Simulation summary

r2SCAN run on ilmenite-type lithium tantalate [R-3, rhombohedral] finished: crystal density = 7.00 g/cm3, signed distance to the hull of all other phases (positive above) = 52 meV per atom, energy of cohesion = 6.48 eV per atom; vs measured: LiTaO3 (R3c): density 7450 kg/m³ (single crystal, trigonal 3m)
r²SCAN+rVV10 run on Pr3RhTe4 [R3m, rhombohedral] finished: crystal density = 6.39 g/cm3, signed distance to the hull of all other phases (positive above) = 211 meV per atom
r2SCAN run on ZrIr2Pt [P4/mmm] finished: crystal density = 17.78 g/cm3, signed distance to the hull of all other phases (positive above) = 9 meV per atom, energy of cohesion = 7.30 eV per atom, DOS(EF) = 0.42 per eV per atom
PBEsol run on NbNF2 [P3121, trigonal] finished: crystal density = 3.79 g/cm3, signed distance to the hull of all other phases (positive above) = 80 meV per atom
r2SCAN run on Sr2MgSi2 [P4/mbm] finished: crystal density = 3.14 g/cm3, signed distance to the hull of all other phases (positive above) = 128 meV per atom, energy of cohesion = 3.30 eV per atom, DOS(EF) = 0.53 per eV per atom
r²SCAN+rVV10 run on Hg2ZnBr2Cl2 [C2, monoclinic] finished: crystal density = 6.05 g/cm3, signed distance to the hull of all other phases (positive above) = 47 meV per atom, energy of cohesion = 2.10 eV per atom
r²SCAN+rVV10 run on PtSn2Te [P-3m1] finished: crystal density = 8.98 g/cm3, signed distance to the hull of all other phases (positive above) = 164 meV per atom, energy of cohesion = 4.18 eV per atom, DOS(EF) = 0.35 per eV per atom
r²SCAN+rVV10 run on Ge7Se12Cl4 [P-4, tetragonal] finished: crystal density = 4.21 g/cm3, signed distance to the hull of all other phases (positive above) = 4 meV per atom, energy of cohesion = 3.36 eV per atom
r2SCAN run on NaLa(O2)2 [Pc, monoclinic] finished: crystal density = 4.78 g/cm3, energy of cohesion = 4.68 eV per atom
r²SCAN+D4 run on Li7Pt2Bi3 [P-3m1, trigonal] finished: crystal density = 8.49 g/cm3, signed distance to the hull of all other phases (positive above) = 51 meV per atom, DOS(EF) = 0.27 per eV per atom
r2SCAN run on TlTaO4 [P2/c, monoclinic] finished: crystal density = 9.68 g/cm3, signed distance to the hull of all other phases (positive above) = -27 meV per atom, energy of cohesion = 5.72 eV per atom
r2SCAN run on Nb3Fe3Al2 [P63/mmc, hexagonal] finished: crystal density = 7.08 g/cm3, signed distance to the hull of all other phases (positive above) = 44 meV per atom, energy of cohesion = 5.27 eV per atom, DOS(EF) = 0.75 per eV per atom